Simulation summary

With RPBE//rev-vdW-DF2, we obtain for the reaction CHCHCCH2O* → CCHCCH2O* + H* on Ru(10-11) (remark: not checked against measurements) an energy of reaction with all species adsorbed separately of -0.06 eV.
Calculations on the gas-phase reaction W(iPr)F5 → WF5 + iPr with a collision-limit estimate on r2SCAN-D4//PBE0-D3(BJ) (remark: not checked against measurements) yield an upper-bound log10 k(p→∞) at 200 °C, with k in s⁻¹ of -0.6, an upper-bound log10 k(p→∞) at 300 °C, with k in s⁻¹ of 3.1 and an upper-bound log10 k(p→∞) at 400 °C, with k in s⁻¹ of 5.6.
With transition-state theory on optB88-vdW//r2SCAN+rVV10, we obtain for benzaldehyde adsorbed on a-Al2O3 with an OH site density of 7.2 sites/nm² (cell footprint 1.11 nm²) (remark: not checked against measurements; one patch of a glass that a learned potential made; the slab has a lower form) an Arrhenius activation energy for molecular desorption (250 °C) of 1.18 eV, a log10 of the first-order rate constant for molecular desorption in s⁻¹ at 150 °C of 3.8, a log10 of the first-order rate constant for molecular desorption in s⁻¹ at 250 °C of 6.5, a log10 of the first-order rate constant for molecular desorption in s⁻¹ at 350 °C of 8.3 and a log10 of the first-order rate constant for molecular desorption in s⁻¹ at 450 °C of 9.6.
Calculations on gaseous InMe3⁻ (doublet, anion of: trimethylindium (TMIn)) with ωB97X-D3(BJ) yield an In–C distance (center to ligand) of 2.229 Å and an angle C-In-C of 108 degrees.
With HSE06 (partly with r2SCAN force constants) + T-matrix and Boltzmann transport, we obtain for Fe_In in c-indium sesquioxide (S6-symmetric In site, charge +2, 3 unpaired electrons, no free-carrier scattering, 1e20 defects/cm³) (remark: the same calculation in r2SCAN missed its lab check on dopants that give free carriers; the defect's scattering is probably a little low; leaves out scattering by the defect's spin or reorientation; the change in the bonds probably reaches beyond the atoms calculated) a phonon thermal conductivity kph at 300 K for a Casimir length of 20 nm of 3.44 W m⁻¹ K⁻¹, a phonon thermal conductivity kph at 300 K for a Casimir length of 100 nm of 5.57 W m⁻¹ K⁻¹ and a phonon thermal conductivity kph at 300 K for a Casimir length of 1000 nm of 9.21 W m⁻¹ K⁻¹.
Calculations on the reaction O-H* + MoO2Cl2 → O-MoO2Cl* + HCl on hydroxylated m-ZrO2(-111), bridging OH coverage 4.5 nm⁻² (cell footprint 1.33 nm²) with rev-vdW-DF2//r2SCAN+rVV10 (remark: not checked against measurements) yield a reaction energy before product desorption, relative to the separated reactants of -2.25 eV, a ΔE, separated reactants → separated products of -1.67 eV and an E_des of the gaseous product of 0.58 eV.
With CCSD(T)//PBE0-D3(BJ), we obtain for the gas-phase reaction Ge(nBu)Cl3 → GeHCl3 + C4H8 (C4H8: 1-butene) (remark: not checked against measurements) a one-step enthalpy of the transition state relative to the reactants at 298 K of 331.4 kJ mol⁻¹.
Calculations on the Ir–Hg pair (neutral atoms, isolated) (lowest-energy state found, zero impact parameter, as a function of c.m. collision energy) with scalar-relativistic Hartree-Fock (remark: not checked against measurements) yield an apsis of the collision at 300 eV of 1.035 Å, an apsis of the collision at 1000 eV of 0.789 Å and an apsis of the collision at 3000 eV of 0.594 Å.